Q: What does rev-vdW-DF2 give for an atomically thin sheet of tantalum tungsten sulfide TaWS4 (Pmmn) (layer count 3)?
A: The D(E) averaged from about 0.2 eV below to about 0.2 eV above EF is 0.402 states/eV per atom.

Q: What does PBEsol give for the (100) surface of TiMn2Ga3 (Cmmm) (5.7 Å film) (remark: doubtful)?
A: The computed band gap Eg is 0.00 eV.

Q: What does AM05 give for a neutral native Ca interstitial (Ca_i) in alpha-CaB2H8 (Fddd) (44 atoms per supercell)?
A: The computed maximum bandgap in the neighbourhood of the Fermi energy is 4.215 eV and the computed occupied-unoccupied gap is 0.000 eV.

Task: estimate the PBEsol+DMFT result for NiCo3Ru intermetallic (Cmcm).
Answer: largest screened d-shell local moment in the paramagnetic phase 0.784 μB, largest equal-time local magnetic moment of any d shell 1.615 μB and effective mass enhancement 1.973

Task: estimate the HSE06 result for a Sn-on-Ga substitution (Sn_Ga) (5-fold site) in Sr3Mg3Ga8 intermetallic (C2/m) (on 1 of 16 sublattice sites).
Answer: D(E) averaged from about 0.4 eV below to about 0.4 eV above EF 0.263 states/eV per atom

Task: estimate the PET-MAD-S 1.6 (machine-learned potential) result for Sr4Cu2Al3 (C2/m).
Answer: atomic volume 28.4 Å^3/atom

Task: estimate the HSE06 result for the (110) surface of YScAg4 (P4/mmm) (10.1 Å film).
Answer: E_vac − EF 3.77 eV

Task: estimate the optB88-vdW result for an atomically thin sheet of WMoSSe3 (remark: doubtful).
Answer: ionization potential 5.81 eV

Task: estimate the PBEsol result for the scandium titanium niobium germanide Sc2TiNbGe2 (P-4m2).
Answer: formation energy -0.75 eV/atom

Q: What does r2SCAN give for a N-on-O substitution (N_O) (next to 2 Al, 1 Fe and 1 Mg) in magnesium iron aluminum oxide MgFeAlO4 (Imma) (on 1 of 16 sublattice sites)?
A: The unit-cell edge length a is 5.783 Å, the b is 5.827 Å, the c is 8.220 Å, the average distance from the dopant site to its 4 nearest neighbors is 2.017 Å and the volume change per atom is 0.499 %.

Task: estimate the PBEsol result for a (110)-oriented film of Sr4Mg3Zn2 intermetallic (thickness t ≈ 8 Å (ordered-cell indices), Cd substitution at the outermost Zn sites).
Answer: avg. NN distance rNN 3.084 Å, distance between the outermost atomic planes 7.885 Å and nearest-neighbour separation between a substitutional atom and the host film 2.892 Å

Q: What does r2SCAN give for Co substituting for Si (site 3 of 3) in Si4GeSn3 (Pmm2) (1 in 16)?
A: The D(E) averaged from about 0.4 eV below to about 0.4 eV above EF is 0.157 states/eV per atom.

Task: estimate the HSEsol result for an atomically thin sheet of Hf3TiS5Se3 (Cm) (layer count 2) (remark: doubtful).
Answer: electron affinity χ 5.35 eV

Q: What does PET-OMat-S (machine-learned potential) give for CaPd2In7 (I4/mmm)?
A: The formation energy is -0.39 eV/atom.

Task: estimate the PBEsol+D4 result for the (100) surface of UPS (P4/nmm) (7.4 Å film).
Answer: D(E) averaged from about 0.2 eV below to about 0.2 eV above EF 1.822 states/eV per atom, spin polarization around the Fermi energy 89.15 % and highest spin moment of any atom 1.625 μB

Q: What does TM give for a (11-20)-oriented surface of tungsten molybdenum aluminum nitride WMo2AlN4 (P3m1) (film 7.4 angstroms in thickness) (remark: doubtful: a missing or small moment may come from starting with too little spin, or none)?
A: The D(E) averaged from about 0.2 eV below to about 0.2 eV above EF is 0.313 states/eV per atom.

Task: estimate the PBEsol result for the (100) surface of Mg2Pd5Al (Pbam) (8.1 Å film).
Answer: γ_surf 1.74 J m⁻²

Q: What does LDA give for a (100)-oriented surface of BaGa intermetallic (I4/mmm) (film 11.0 angstroms in thickness)?
A: The computed band gap Eg is 0.00 eV.

Task: estimate the rVV10 result for a neutral Br antisite on the La site (Br_La) in La2GeBr2 (P-3m1) (35 atoms per supercell).
Answer: computed occupied-unoccupied gap 0.173 eV

Q: What does HSE06 give for a Pt-on-Ag substitution (Pt_Ag) in delafossite silver aluminium oxide (R-3m) (on 1 of 7 sublattice sites) (remark: doubtful: it includes the strain energy of another functional's geometry)?
A: The energy of substitution is 0.74 eV.

Task: estimate the HISS+SOC result for InGaSeTe (P63mc).
Answer: conduction-band effective mass 0.14 mₑ

Q: What does HSE06 give for a neutral missing Mo atom (v_Mo) in titanium molybdenum germanide TiMoGe4 (C2/m) (36 atoms per supercell)?
A: The D(E) averaged from about 0.4 eV below to about 0.4 eV above EF is 0.360 states/eV per atom.

Task: estimate the PBEsol result for Sr2N2Cl (C2/c).
Answer: atomic volume 19.2 Å^3/atom

Task: estimate the r2SCAN result for a neutral interstitial H atom (H_i) in niobium tungsten iridium oxide NbWIrO9 (P3) (36 atoms per supercell).
Answer: D(E) averaged from about 0.4 eV below to about 0.4 eV above EF 0.317 states/eV per atom

Q: What does r2SCAN give for a Lu-on-Ba substitution (Lu_Ba) (8-fold site) in tribarium silicate (Ba3SiO5) (I4/mcm) (on 1 of 12 sublattice sites)?
A: The energy of substitution is 1.30 eV.

Task: estimate the PBEsol result for a neutral missing In atom (v_In) (site 1 of 3) in In3GaP2Sb2 (Pm) (32 atoms per supercell).
Answer: D(E) averaged from about 0.4 eV below to about 0.4 eV above EF 0.188 states/eV per atom

Q: What does MACE-MPA-0 (machine-learned potential) give for SrAgCuGe2 (I-4m2)?
A: The formation energy is -0.33 eV/atom.

Task: estimate the PBEsol result for a Pb-on-Ga substitution (Pb_Ga) (site 2 of 5) in In3Ga5As7Sb (P1) (on 1 of 10 sublattice sites) (remark: doubtful).
Answer: energy of substitution 1.24 eV

Q: What does HSE06+D3(BJ) give for an atomically thin sheet of FeOCl-type zirconium chloronitride (1-layer)?
A: The conduction-band effective mass is 0.36 mₑ.

Q: What does WC give for an InAlAsSb(11-20) slab (P3m1) (film 10.8 angstroms in thickness)?
A: The electron affinity χ is 3.81 eV.

Task: estimate the r2SCAN result for the (010) surface of Cu2CdGeSeTe3 (Cm) (8.5 Å film).
Answer: γ_surf 0.47 J m⁻²

Task: estimate the r2SCAN result for a Fe-on-Mo substitution (Fe_Mo) (next to 6 S) in WMo3S6Te2 (P-6m2) (on 1 of 9 sublattice sites) (remark: doubtful: the moment doesn't fit the electron count, so bands are partly filled on this k-mesh).
Answer: net spin magnetic moment per cell 2.369 μB and highest spin moment of any atom 3.363 μB